DFT results

Calculations on the reaction Y-O + H2O → Y-OH + H-O of one molecule with one Y-O bond in a-Y2O3 (for one 2.32 Å Y–O bond chosen for its low-energy transition state, attacked Y coordinated by 6 O, leaving O by 3 Y, Y–O–Y angles 96° and 131° to that bond) with r²SCAN on r²SCAN+rVV10 geometries (remark: the same calculation in r2SCAN+rVV10 missed its lab check on reaction energies; a learned potential made the glass; other bonds change too; the search is unsure in glasses with a metal; the molecule falls apart with no barrier) yield a reaction energy ΔE referenced to the isolated molecule and the bare glass, negative if favorable of -1.13 eV.